Simulation summary

As3 Bi1 Se4 Zr4 (space group Cm) by r2SCAN meta-GGA -> density of states within about 0.4 eV of the Fermi level 0.203 states/eV per atom, highest zone-centre vibration of the computed cell 250.9 cm⁻¹, energy of mixing from ZrAsSe and ZrBiSe in the Immm structure 8.317 meV/atom
Au1 Pd7 (space group C2/m) by r2SCAN meta-GGA -> density of states within about 0.4 eV of the Fermi level 1.603 states/eV per atom, highest zone-centre vibration of the computed cell 211.5 cm⁻¹, energy of mixing from Pd and Au in the P63/mmc structure -21.45 meV/atom
Al4 Ir6 Ta1 V1 (space group I4/mmm) by DFT-LDA -> density of states within about 0.4 eV of the Fermi level 0.368 states/eV per atom
Ni1 S1 (space group Fm-3m) by HISS -> density of states within about 0.4 eV of the Fermi level 0.466 states/eV per atom, highest zone-centre vibration of the computed cell 311.5 cm⁻¹
A15 Nb3Pt (space group Pm-3n) by SCAN -> density of states within about 0.4 eV of the Fermi level 1.055 states/eV per atom
CaCo2SiP (space group Fmm2) by optB88-vdW -> density of states within about 0.4 eV of the Fermi level 0.686 states/eV per atom
Hf2SnSe5Te (space group Cm) by rVV10 -> density of states within about 0.4 eV of the Fermi level 0.292 states/eV per atom, shear modulus (Hill average) 12.77 GPa, Young's modulus (Hill average) 33.58 GPa, Poisson's ratio (Hill average) 0.315
spinel In₅AgS₈ by DFT-LDA -> density of states within about 0.4 eV of the Fermi level 0.268 states/eV per atom
As3 C2 Cu1 (space group Cmcm) by HSE06+D3(BJ) -> density of states within about 0.4 eV of the Fermi level 0.230 states/eV per atom
Co1 Ni3 Te8 (space group R-3) by vdW-DF-cx -> density of states within about 0.4 eV of the Fermi level 0.627 states/eV per atom
Co1 V2 (space group I4/mcm) by WC -> density of states within about 0.4 eV of the Fermi level 1.199 states/eV per atom
Al1 Ga1 Sc6 Si4 (space group C2/m), +1.6% biaxial strain in the (001) plane by WC -> density of states within about 0.4 eV of the Fermi level 0.582 states/eV per atom
Co1 Ru1 Y4 (space group I422) by HSE03 -> density of states within about 0.4 eV of the Fermi level 0.851 states/eV per atom
C2 Y1 (space group Fmmm) by TPSS -> density of states within about 0.4 eV of the Fermi level 0.266 states/eV per atom
Bi2 P6 Sn3 (space group R3m) by r2SCAN meta-GGA -> density of states within about 0.4 eV of the Fermi level 0.255 states/eV per atom
Au1 Ta4 (space group I4/m) by r2SCAN meta-GGA -> density of states within about 0.4 eV of the Fermi level 0.816 states/eV per atom